crystal  symmetry  system  theory  remark  result
orthorhombic Cu2ZnSnS4  Pmn21  n-type conduction  r²SCAN+SOC  The undoped crystal's own electrons and holes change the coefficient by 10 μV/K or more up to 10¹⁸ per cm³ at 600 K and up to 10¹⁹ at 900 K, and the second set's often at heavier doping and lower temperature too. Those values hang on the gap, and on giving electrons and holes the same relaxation time. r2SCAN usually makes a gap too narrow. HSE06 gives these bands a gap of 1.22 eV  Seebeck coefficient (1e+18 cm⁻³ doping, 600 K) -294 uV/K; Seebeck coefficient (1e+19 cm⁻³ doping, 600 K) -162 uV/K; Seebeck coefficient (1e+20 cm⁻³ doping, 600 K) -67 uV/K
orthorhombic Bi4Ti3O12  Aea2  hole transport  r²SCAN+SOC  The holes are so heavy that they may hop rather than move in bands, which the calculation assumes  Seebeck coefficient (1e+18 cm⁻³ doping, 600 K) 800 uV/K; Seebeck coefficient (1e+19 cm⁻³ doping, 600 K) 602 uV/K; Seebeck coefficient (1e+20 cm⁻³ doping, 600 K) 403 uV/K; Seebeck coefficient (1e+21 cm⁻³ doping, 600 K) 202 uV/K
trigonal SrCa2Te3  P-3m1  n-type conduction  r²SCAN+SOC  -  Seebeck coefficient (1e+18 cm⁻³ doping, 600 K) -576 uV/K; Seebeck coefficient (1e+19 cm⁻³ doping, 600 K) -378 uV/K; Seebeck coefficient (1e+20 cm⁻³ doping, 600 K) -190 uV/K; Seebeck coefficient (1e+21 cm⁻³ doping, 600 K) -58 uV/K
CaRhIn4  Pmma  electrons  r²SCAN+SOC  The undoped crystal's own electrons and holes change the coefficient by 10 μV/K or more up to 10²¹ per cm³ at 300 K, up to 10²¹ at 600 K and up to 10²¹ at 900 K, and the second set's often at heavier doping and lower temperature too. Those values, of which some even have their sign reversed, hang on the overlap, and on giving electrons and holes the same relaxation time. HSE06 gives these bands no gap  Seebeck coefficient (1e+18 cm⁻³ doping, 600 K) 1 uV/K; Seebeck coefficient (1e+19 cm⁻³ doping, 600 K) 1 uV/K; Seebeck coefficient (1e+20 cm⁻³ doping, 600 K) 2 uV/K; Seebeck coefficient (1e+21 cm⁻³ doping, 600 K) 5 uV/K
moissanite-6H (SiC)  -  n-type conduction  r²SCAN+SOC  -  Seebeck coefficient (1e+18 cm⁻³ doping, 600 K) -633 uV/K; Seebeck coefficient (1e+19 cm⁻³ doping, 600 K) -435 uV/K; Seebeck coefficient (1e+20 cm⁻³ doping, 600 K) -240 uV/K; Seebeck coefficient (1e+21 cm⁻³ doping, 600 K) -78 uV/K
Hg4ZnTe5  R3m  electrons  r²SCAN+SOC  The undoped crystal's own electrons and holes change the coefficient by 10 μV/K or more up to 10¹⁸ per cm³ at 300 K, up to 10¹⁹ at 600 K and up to 10¹⁹ at 900 K, and the second set's often at heavier doping and lower temperature too. Those values hang on the overlap, and on giving electrons and holes the same relaxation time. r2SCAN can close a real gap  Seebeck coefficient (1e+18 cm⁻³ doping, 600 K) -70 uV/K; Seebeck coefficient (1e+19 cm⁻³ doping, 600 K) -90 uV/K
cubic Sr2FeH6  Fm-3m  hole transport  r²SCAN+SOC  The undoped crystal's own electrons and holes change the coefficient by 10 μV/K or more up to 10¹⁸ per cm³ at 900 K, and the second set's often at heavier doping and lower temperature too. Those values hang on the gap, and on giving electrons and holes the same relaxation time. r2SCAN usually makes a gap too narrow. HSE06 gives these bands a gap of 3.68 eV; The holes are so heavy that they may hop rather than move in bands, which the calculation assumes  Seebeck coefficient (1e+18 cm⁻³ doping, 600 K) 967 uV/K; Seebeck coefficient (1e+19 cm⁻³ doping, 600 K) 769 uV/K; Seebeck coefficient (1e+20 cm⁻³ doping, 600 K) 570 uV/K; Seebeck coefficient (1e+21 cm⁻³ doping, 600 K) 373 uV/K
monoclinic AuSb2S2  P21/m  hole transport  r²SCAN+SOC  The undoped crystal's own electrons and holes change the coefficient by 10 μV/K or more up to 10²¹ per cm³ at 300 K, up to 10²¹ at 600 K and up to 10²¹ at 900 K, and the second set's often at heavier doping and lower temperature too. Those values hang on the overlap, and on giving electrons and holes the same relaxation time. r2SCAN can close a real gap. HSE06 gives these bands no gap  Seebeck coefficient (1e+18 cm⁻³ doping, 600 K) 5 uV/K; Seebeck coefficient (1e+19 cm⁻³ doping, 600 K) 5 uV/K; Seebeck coefficient (1e+20 cm⁻³ doping, 600 K) 5 uV/K; Seebeck coefficient (1e+21 cm⁻³ doping, 600 K) 3 uV/K
cubic perovskite CsSnBr3  -  n-type conduction  r²SCAN+SOC  The undoped crystal's own electrons and holes change the coefficient by 10 μV/K or more up to 10¹⁸ per cm³ at 600 K and up to 10¹⁹ at 900 K, and the second set's often at heavier doping and lower temperature too. Those values, of which some even have their sign reversed, hang on the gap, and on giving electrons and holes the same relaxation time. r2SCAN usually makes a gap too narrow. HSE06 gives these bands a gap of 0.34 eV  Seebeck coefficient (1e+18 cm⁻³ doping, 600 K) -143 uV/K; Seebeck coefficient (1e+19 cm⁻³ doping, 600 K) -201 uV/K; Seebeck coefficient (1e+20 cm⁻³ doping, 600 K) -110 uV/K
orthorhombic Sn2O(CN2)  Pccn  hole transport  r²SCAN+SOC  -  Seebeck coefficient (1e+18 cm⁻³ doping, 600 K) 532 uV/K; Seebeck coefficient (1e+19 cm⁻³ doping, 600 K) 336 uV/K; Seebeck coefficient (1e+20 cm⁻³ doping, 600 K) 156 uV/K; Seebeck coefficient (1e+21 cm⁻³ doping, 600 K) 47 uV/K
MgCd3O4  P-43m  electrons  r²SCAN+SOC  The undoped crystal's own electrons and holes change the coefficient by 10 μV/K or more up to 10¹⁸ per cm³ at 900 K, and the second set's often at heavier doping and lower temperature too. Those values hang on the gap, and on giving electrons and holes the same relaxation time. r2SCAN usually makes a gap too narrow. HSE06 gives these bands a gap of 1.83 eV  Seebeck coefficient (1e+18 cm⁻³ doping, 600 K) -371 uV/K; Seebeck coefficient (1e+19 cm⁻³ doping, 600 K) -186 uV/K; Seebeck coefficient (1e+20 cm⁻³ doping, 600 K) -63 uV/K
SrGeTeO6  P312  electrons  r²SCAN+SOC  -  Seebeck coefficient (1e+18 cm⁻³ doping, 600 K) -492 uV/K; Seebeck coefficient (1e+19 cm⁻³ doping, 600 K) -296 uV/K; Seebeck coefficient (1e+20 cm⁻³ doping, 600 K) -124 uV/K
monoclinic AsSeI  P21/c  hole transport  HSE06+SOC  -  Seebeck coefficient (1e+18 cm⁻³ doping, 600 K) 721 uV/K; Seebeck coefficient (1e+19 cm⁻³ doping, 600 K) 523 uV/K; Seebeck coefficient (1e+20 cm⁻³ doping, 600 K) 324 uV/K; Seebeck coefficient (1e+21 cm⁻³ doping, 600 K) 122 uV/K
CsMgF3  Pm-3m  electrons  HSE06+SOC  -  Seebeck coefficient (1e+18 cm⁻³ doping, 600 K) -477 uV/K; Seebeck coefficient (1e+19 cm⁻³ doping, 600 K) -282 uV/K; Seebeck coefficient (1e+20 cm⁻³ doping, 600 K) -112 uV/K
trigonal Tm2O2S  P-3m1  n-type conduction  r²SCAN+SOC  -  Seebeck coefficient (1e+18 cm⁻³ doping, 600 K) -600 uV/K; Seebeck coefficient (1e+19 cm⁻³ doping, 600 K) -403 uV/K; Seebeck coefficient (1e+20 cm⁻³ doping, 600 K) -216 uV/K; Seebeck coefficient (1e+21 cm⁻³ doping, 600 K) -79 uV/K
triclinic SrLa5F17  P1  hole transport  r²SCAN+SOC  -  Seebeck coefficient (1e+18 cm⁻³ doping, 600 K) 788 uV/K; Seebeck coefficient (1e+19 cm⁻³ doping, 600 K) 590 uV/K; Seebeck coefficient (1e+20 cm⁻³ doping, 600 K) 393 uV/K; Seebeck coefficient (1e+21 cm⁻³ doping, 600 K) 202 uV/K
cubic Pd3TlH  Pm-3m  hole transport  HSE06+SOC  -  Seebeck coefficient (1e+18 cm⁻³ doping, 600 K) 15 uV/K; Seebeck coefficient (1e+19 cm⁻³ doping, 600 K) 15 uV/K; Seebeck coefficient (1e+20 cm⁻³ doping, 600 K) 15 uV/K; Seebeck coefficient (1e+21 cm⁻³ doping, 600 K) 16 uV/K
tetragonal Ag2CdO4  I41/amd  hole transport  HSE06+SOC  -  Seebeck coefficient (1e+18 cm⁻³ doping, 600 K) 825 uV/K; Seebeck coefficient (1e+19 cm⁻³ doping, 600 K) 627 uV/K; Seebeck coefficient (1e+20 cm⁻³ doping, 600 K) 429 uV/K; Seebeck coefficient (1e+21 cm⁻³ doping, 600 K) 233 uV/K
NASICON-type PbTi4(PO4)6  -  n-type conduction  r²SCAN+SOC  The electrons are so heavy that they may hop rather than move in bands, which the calculation assumes  Seebeck coefficient (1e+18 cm⁻³ doping, 600 K) -872 uV/K; Seebeck coefficient (1e+19 cm⁻³ doping, 600 K) -674 uV/K; Seebeck coefficient (1e+20 cm⁻³ doping, 600 K) -475 uV/K; Seebeck coefficient (1e+21 cm⁻³ doping, 600 K) -278 uV/K
LiAuF4  C2/c  electrons  r²SCAN+SOC  -  Seebeck coefficient (1e+18 cm⁻³ doping, 600 K) -842 uV/K; Seebeck coefficient (1e+19 cm⁻³ doping, 600 K) -643 uV/K; Seebeck coefficient (1e+20 cm⁻³ doping, 600 K) -445 uV/K; Seebeck coefficient (1e+21 cm⁻³ doping, 600 K) -247 uV/K
monoclinic LiSbS2  C2/c  hole transport  r²SCAN+SOC  The undoped crystal's own electrons and holes change the coefficient by 10 μV/K or more up to 10¹⁸ per cm³ at 600 K and up to 10¹⁹ at 900 K, and the second set's often at heavier doping and lower temperature too. Those values hang on the gap, and on giving electrons and holes the same relaxation time. r2SCAN usually makes a gap too narrow. HSE06 gives these bands a gap of 0.92 eV  Seebeck coefficient (1e+18 cm⁻³ doping, 600 K) 414 uV/K; Seebeck coefficient (1e+19 cm⁻³ doping, 600 K) 245 uV/K; Seebeck coefficient (1e+20 cm⁻³ doping, 600 K) 96 uV/K
rhombohedral BaSiF6  R-3m  n-type conduction  r²SCAN+SOC  -  Seebeck coefficient (1e+18 cm⁻³ doping, 600 K) -495 uV/K; Seebeck coefficient (1e+19 cm⁻³ doping, 600 K) -299 uV/K; Seebeck coefficient (1e+20 cm⁻³ doping, 600 K) -124 uV/K
rhombohedral ordered W0.5Mo0.5O3  R3m  n-type conduction  HSE06+SOC  -  Seebeck coefficient (1e+18 cm⁻³ doping, 600 K) -693 uV/K; Seebeck coefficient (1e+19 cm⁻³ doping, 600 K) -495 uV/K; Seebeck coefficient (1e+20 cm⁻³ doping, 600 K) -300 uV/K; Seebeck coefficient (1e+21 cm⁻³ doping, 600 K) -140 uV/K
CNAS (Ca3Al3NbSi2O14)  -  n-type conduction  r²SCAN+SOC  -  Seebeck coefficient (1e+18 cm⁻³ doping, 600 K) -782 uV/K; Seebeck coefficient (1e+19 cm⁻³ doping, 600 K) -584 uV/K; Seebeck coefficient (1e+20 cm⁻³ doping, 600 K) -385 uV/K; Seebeck coefficient (1e+21 cm⁻³ doping, 600 K) -184 uV/K
hexagonal ZrSe2  P63mc  n-type conduction  HSE06+SOC  -  Seebeck coefficient (1e+18 cm⁻³ doping, 600 K) -722 uV/K; Seebeck coefficient (1e+19 cm⁻³ doping, 600 K) -524 uV/K; Seebeck coefficient (1e+20 cm⁻³ doping, 600 K) -326 uV/K; Seebeck coefficient (1e+21 cm⁻³ doping, 600 K) -133 uV/K
cubic BaAuGa  P213  n-type conduction  HSE06+SOC  -  Seebeck coefficient (1e+18 cm⁻³ doping, 600 K) 21 uV/K; Seebeck coefficient (1e+19 cm⁻³ doping, 600 K) 20 uV/K; Seebeck coefficient (1e+20 cm⁻³ doping, 600 K) 19 uV/K; Seebeck coefficient (1e+21 cm⁻³ doping, 600 K) 2 uV/K
lacroixite (NaAl(PO4)F)  -  hole transport  r²SCAN+SOC  -  Seebeck coefficient (1e+18 cm⁻³ doping, 600 K) 768 uV/K; Seebeck coefficient (1e+19 cm⁻³ doping, 600 K) 570 uV/K; Seebeck coefficient (1e+20 cm⁻³ doping, 600 K) 373 uV/K; Seebeck coefficient (1e+21 cm⁻³ doping, 600 K) 184 uV/K
tetragonal Li2PtF6  P42/mnm  hole transport  r²SCAN+SOC  The holes are so heavy that they may hop rather than move in bands, which the calculation assumes  Seebeck coefficient (1e+18 cm⁻³ doping, 600 K) 858 uV/K; Seebeck coefficient (1e+19 cm⁻³ doping, 600 K) 659 uV/K; Seebeck coefficient (1e+20 cm⁻³ doping, 600 K) 460 uV/K; Seebeck coefficient (1e+21 cm⁻³ doping, 600 K) 259 uV/K
monoclinic Sn5O6  P21/c  n-type conduction  r²SCAN+SOC  -  Seebeck coefficient (1e+18 cm⁻³ doping, 600 K) -604 uV/K; Seebeck coefficient (1e+19 cm⁻³ doping, 600 K) -406 uV/K; Seebeck coefficient (1e+20 cm⁻³ doping, 600 K) -216 uV/K; Seebeck coefficient (1e+21 cm⁻³ doping, 600 K) -72 uV/K
orthorhombic ErSCl  Pmmn  hole transport  HSE06  -  Seebeck coefficient (1e+18 cm⁻³ doping, 600 K) 653 uV/K; Seebeck coefficient (1e+19 cm⁻³ doping, 600 K) 455 uV/K; Seebeck coefficient (1e+20 cm⁻³ doping, 600 K) 260 uV/K; Seebeck coefficient (1e+21 cm⁻³ doping, 600 K) 87 uV/K
rhombohedral Y3AlO6  R-3  n-type conduction  HSE06+SOC  -  Seebeck coefficient (1e+18 cm⁻³ doping, 600 K) -762 uV/K; Seebeck coefficient (1e+19 cm⁻³ doping, 600 K) -564 uV/K; Seebeck coefficient (1e+20 cm⁻³ doping, 600 K) -366 uV/K; Seebeck coefficient (1e+21 cm⁻³ doping, 600 K) -171 uV/K
orthorhombic Ba4Ti3O10  Fmm2  hole transport  r²SCAN+SOC  -  Seebeck coefficient (1e+18 cm⁻³ doping, 600 K) 814 uV/K; Seebeck coefficient (1e+19 cm⁻³ doping, 600 K) 616 uV/K; Seebeck coefficient (1e+20 cm⁻³ doping, 600 K) 417 uV/K; Seebeck coefficient (1e+21 cm⁻³ doping, 600 K) 215 uV/K